| Compound | System | Functional | Remark | Result |
|---|---|---|---|---|
| SiH₄* + Cl* → SiH₃* + HCl* on Mo(110) predosed to 8.9 Cl per nm² | 1.12 nm² cell | rev-vdW-DF2 | this method missed its lab check on clean surfaces' barriers; an adsorbed state may be short-lived; it may split as it lands; a lower path, on which other bonds change too, may exist; only an estimate, as no saddle converged | transition-state energy relative to the separately adsorbed reactants 1.88 eV |
| NH₃* + O* → NH₂* + OH* on Ru(0001) predosed to 5.9 O per nm² | 1.02 nm² cell | rev-vdW-DF2 | this method missed its lab check on clean surfaces' barriers | transition-state energy relative to the separately adsorbed reactants 1.26 eV; reverse activation barrier from the separately adsorbed products 0.41 eV; TS energy shift, covered minus clean surface, gas-referenced 0.42 eV |